{"compound": "gas-phase reaction SiCl3(NSi2H6) → SiCl3 + NSi2H6", "system": "NSi2H6: disilylamido", "method": "ωB97M-V//PBE0-D3(BJ)", "remark": "not checked against measurements", "bond dissociation enthalpy (BDE) at 298 K [kJ/mol]": 488.7, "ΔGr at 298 K and 1 bar [kJ/mol]": 428, "ΔGr at 500 K and 1 bar [kJ/mol]": 387, "ΔGr at 700 K and 1 bar [kJ/mol]": 347}
{"compound": "one rhodium atom on an unsupported, defect-free monolayer of 1H-MoSe2", "method": "HSE06+rVV10 on r2SCAN+rVV10 geometries", "remark": "the same calculation in r2SCAN+rVV10 missed its lab check", "maximum binding energy over all sites, relative to the free atom (positive = bound) [eV]": 2.42, "energy at the top of the pass-through barrier, relative to the atom far from the sheet [eV]": -0.63}
{"compound": "gaseous YMe3⁻", "system": "doublet, anion of: trimethylyttrium", "method": "ωB97X-D3(BJ)", "zero point energy (ZPE) [eV]": 2.675}
{"compound": "C_Al in NiAl(110) (Al/Ni-terminated, site depth 2.1 Å)", "system": "C does not stay on-site when relaxed", "method": "rev-vdW-DF2", "remark": "this method missed its lab check on pure metals; metastable, as a structure with a displaced host atom lies lower; reference state: metastable, as a structure with a displaced host atom lies lower", "solute segregation energy (zero at the corresponding site 4.2 Å deep, negative where this site is more stable) [eV]": -0.63}
{"compound": "amorphous phase of In-Ga-Zn-O with 1:2:1 cation stoichiometry", "system": "In atom (bonded to 6 O at 2.08 to 2.48 Å), quenched structure 4, no defects", "method": "r2SCAN with semicore states", "remark": "such values missed their lab check, which had only other elements; a learned potential made the glass", "¹¹⁵In quadrupolar coupling constant C_Q [MHz]": 227}
{"compound": "diamond cubic elemental silicon", "space_group": "Fd-3m", "system": "S substitutional complexed with a Sn substitutional, charge 0, atom: S with 3 Si at 2.43 to 2.45 Å and 1 Sn at 2.63 Å, part of the defect", "method": "PBEsol ΔSCF on r2SCAN geometries", "remark": "such values missed their lab check, which had only other elements; one k-point can split like atoms by about 0.3 eV; less sure, as charge may have moved towards the hole", "S 2p core-level shift with respect to S_Si in the 0 charge state [eV]": -0.12}
{"compound": "C adatom on the Si-terminated (111) surface of CoSi2", "method": "optB88-vdW//rev-vdW-DF2", "remark": "the same calculation in rev-vdW-DF2 missed its lab check; the surface itself rearranges", "E_f (vs. CH4(g), H2(g)) [eV]": 2.82}
{"compound": "CH2NH* dissociation to CHNH* + H* at the (110) surface of molybdenum", "method": "harmonic transition-state theory on optB88-vdW//rev-vdW-DF2", "remark": "the same calculation in rev-vdW-DF2 missed its lab check on barriers", "log10 k_fwd (s⁻¹) at 200 °C": 10.0, "log10 k_fwd (s⁻¹) at 300 °C": 10.6, "log10 k_fwd (s⁻¹) at 400 °C": 11.0, "base-10 logarithm of the per-site reverse rate constant in s⁻¹ at 300 °C and unit coverages": 4.5, "log10 of the reaction probability per incident gas molecule at 300 °C": 0.0}
{"compound": "a-SiCN:H with 21 at.% H (modeled as Si46N32C26H28)", "system": "one Xe atom, lowest-energy solute site in one amorphous cell, centred 2.56 Å from the nearest atom of the solute-free host, minimum solute–host separation r(Xe–H) = 2.65 Å", "method": "PBE0-D3(BJ) on r2SCAN+rVV10 geometries", "remark": "not checked against measurements; the glass is a bond-switching model", "solution energy (relative to the free gas, negative if bound) [eV]": -0.46}
{"compound": "copper", "space_group": "Fm-3m", "system": "step running along the [001] direction on the (110) facet, no reconstruction, monolayer-high", "method": "RPBE on rescaled PBEsol geometries", "remark": "not checked against measurements; not resolved from the numerical error", "A in the step energy per length β(w) = β0 + A/w² (w = terrace width) [meV Å]": 30}
{"compound": "α-cristobalite SiO2(101) with 4.9 single silanols per nm²", "system": "reaction O-AlMe(OiPr)* + NH3 → O-Al(NH2)(OiPr)* + CH4 (co-reactant's ligand exchange; following O-H* + AlMe2(OiPr) → O-AlMe(OiPr)* + CH4; the grafted Al is bonded to one O and one OH of the surface), 1.63 nm² cell", "method": "transition-state theory on r2SCAN+rVV10", "remark": "this method missed its lab check on barriers", "base-10 logarithm of the per-site rate (s⁻¹, per free site) of barrier crossing from the gas at 1 Torr and 100 °C": -6.8, "base-10 logarithm of the per-site rate (s⁻¹, per free site) of barrier crossing from the gas at 1 Torr and 200 °C": -4.8, "base-10 logarithm of the per-site rate (s⁻¹, per free site) of barrier crossing from the gas at 1 Torr and 300 °C": -3.5, "base-10 logarithm of the per-site rate (s⁻¹, per free site) of barrier crossing from the gas at 1 Torr and 400 °C": -2.6, "log10(k/s⁻¹) from the adsorbed state at 100 °C": -6.6, "log10(k/s⁻¹) from the adsorbed state at 200 °C": -2.5}
{"compound": "a regular Ga-O bond near the interface of amorphous Al2O3 on amorphous InGaZnO4", "system": "1.1 Å into the amorphous InGaZnO4 from interface 2, total charge 0, reaction: Ga-O + H2 → Ga-H + H-O", "method": "HISS", "remark": "one path at one site in one model; may include a change elsewhere in the stack; not checked against measurements", "ETS − EIS [eV]": 0.54, "reverse reaction barrier [eV]": 0.28, "reaction energy, ΔE [eV]": 0.26}
{"compound": "AlN(10-10), with one F on each top Al and one H on each top N", "system": "band of the N-H stretch of weakly hydrogen-bonded NH bonded to three Al (6 modes per cell), 0.9 nm² cell", "method": "r2SCAN+rVV10", "remark": "rough for a hydrogen-bonded group", "band position with Morse anharmonic correction [cm⁻¹]": 3200}
{"compound": "wurtzite CdS", "space_group": "P63mc", "system": "interstitial Ti", "method": "DD-RSH-CAM", "remark": "a lower state may be missing; less sure for a partly filled d or f shell; this method missed its lab check", "triple donor level (3+/2+) above Ev [eV]": 0.93, "triple donor level (3+/2+) below Ec [eV]": 1.88}
{"compound": "otherwise H-covered Ge(110)", "system": "band of the Si-H stretch of SiH bonded to Ge (mixed with the Ge-H stretch of GeH bonded to three Ge; one mode per cell) at the reacting site after the step SiH3* → SiH* + H2(g) (at two bonded surface atoms (Ge-SiH3 and Ge-H)), 1.4 nm² cell", "method": "rev-vdW-DF2", "remark": "the product may have lower forms", "average interatomic distance in the bonds that stretch [angstrom]": 1.527}
{"compound": "amorphous phase of In-Ga-Zn-O with 3:1:1 cation stoichiometry", "system": "Ga atom (bonded to 5 O; 3.97 Å from the defect) at interstitial H (charge -1; as a hydroxyl; nearest metals Zn at 2.3 Å, Zn at 2.5 Å, In at 2.5 Å, In at 2.8 Å and Ga at 3.0 Å)", "method": "r2SCAN meta-GGA", "remark": "such values missed their lab check; a learned potential made the glass; metals trap two of the electrons, and in HSE06 such forms are almost never as stable as charge +1; includes a lasting rearrangement of the glass", "C_Q (e²qQ/h) of ⁷¹Ga [MHz]": -17.5, "ηQ": 0.50}
{"compound": "Ga9Ni13", "space_group": "C2/m", "system": "r2SCAN-relaxed structure, b < c < a", "method": "LAK + Boltzmann transport with a constant relaxation time", "remark": "the same calculation in r2SCAN missed its lab check on Hall coefficients for a constant mean free path", "ordinary Hall effect (OHE) coefficient averaged over orientations at 295 K (weak field, negative for electrons) [×10⁻¹⁰ m³/C]": 0.143}
{"compound": "gas-phase reaction MoCp2Cl2 → MoCpCl2 + Cp", "method": "PBE0-D3(BJ)", "remark": "not checked against measurements", "enthalpy of reaction at 298 K [kJ/mol]": 244.5, "entropy of reaction at 298 K and 1 bar [J/(mol K)]": 249}
{"compound": "Au2Bi", "space_group": "Fd-3m", "system": "r2SCAN structure", "method": "r2SCAN + spin-orbit coupling", "specific Sharvin conductance, (001) plane [×10¹⁵ S/m²]": 0.311, "specific Sharvin conductance, (110) plane [×10¹⁵ S/m²]": 0.322, "specific Sharvin conductance, (111) plane [×10¹⁵ S/m²]": 0.319}
{"compound": "SiCl2I(ads) → SiClI(ads) + Cl(ads) on HfSi(210) (Si termination, b < c < a setting)", "method": "harmonic transition-state theory on r2SCAN+rVV10//rev-vdW-DF2", "remark": "the same calculation in rev-vdW-DF2 missed its lab check on barriers", "log10 k_fwd (s⁻¹) at 200 °C": 11.3, "log10 k_fwd (s⁻¹) at 300 °C": 11.6, "log10 k_fwd (s⁻¹) at 400 °C": 11.7, "base-10 logarithm of the per-site reverse rate constant in s⁻¹ at 300 °C and unit coverages": 8.1}
{"compound": "NiCl2 surface with (10-14) orientation", "system": "reaction Ni(Me2amd)2* → Ni vacancy + Ni(Me2amd)2(g) (Me2amd = N,N'-dimethylacetamidinate) at a top Ni atom (originally bonded to 5 Cl), in-plane supercell area: 1.44 nm2", "method": "HSE06-D3(BJ)//r2SCAN+rVV10", "remark": "not checked against measurements", "E_des(etch product) [eV]": 3.31}
{"compound": "Ga–Sb bond cleavage in Ga(OH)2(H2O)-SbH2 (a cluster model of GaSb) by HBr in aqueous solution", "system": "adduct-free direct pathway, 1 M etchant as a preformed complex, 3 added explicit waters", "method": "PBE0-D3(BJ)/SMD//B3LYP-D4", "remark": "this method missed its lab check; a lower path may exist; the metal has fewer neighbors than in many solids, so may react far more easily than its film; the metal may hold too few waters; ωB97M-V's barriers on metals are below measured ones", "Δ‡G at 25 °C (greatest increase from the reactants or any preceding local minimum) [kJ/mol]": 78.6, "log10 of the pseudo-first-order Eyring rate constant per bond in s⁻¹ at 25 °C and 1 mol/L preassociated etchant": -1.0}
{"compound": "the gas-phase dissociation IrH(PF3) → Ir(PF3) + H", "method": "ωB97M-V//ωB97X-D3(BJ)", "remark": "not checked against measurements; includes a large, rough spin-orbit shift", "D_0 [eV]": 2.65}
{"compound": "an antiparallel bilayer of PtSe2 in AbC AcB stacking", "system": "sites lettered from the bottom, anions in capitals", "method": "r2SCAN+rVV10", "van der Waals gap (distance between facing atomic planes) [angstrom]": 2.977, "interlayer shear mode frequency in the rigid-layer approximation [cm⁻¹]": 16.5, "out-of-plane rigid-layer mode frequency [cm⁻¹]": 25.1}